Computed values

Crystal	Symmetry	Case	Theory	Remark	γ_surf [J m-2]
intermetallic ScW2Mo	No. 216	(100) surface	r2SCAN	-	2.60
barium aluminum sulfide BaAl4S7	No. 31	(101) surface	r2SCAN	-	0.54
L21 Ru2TaAl	-	(100) surface	r2SCAN	-	3.35
samarium tungsten carbide Sm2WC2	No. 136	(103) surface	r2SCAN	-	1.76
intermetallic TaSn2	No. 70	(010) surface	r2SCAN	-	1.22
lithium hafnate (Li2HfO3)	No. 15	(10-1) surface	r2SCAN	-	1.05
CaYSi2Te6	P21	(211) surface	r²SCAN+rVV10	perhaps lowered by a distortion	0.41
FeGaSiO5	No. 62	(010) surface	r2SCAN	-	0.58
Co16Si7BP8	No. 1	(102) surface, spin-paired calculation	r2SCAN	-	2.19
thulium aluminum oxide Tm3AlO6	No. 148	(10-11) surface	r2SCAN	-	1.58
titanium tantalum nitride Ti2TaN3	No. 12	(131) surface	r2SCAN	-	1.40
Ag3ScSb2S6	No. 146	(10-11) surface	r²SCAN+rVV10	may be polar	0.68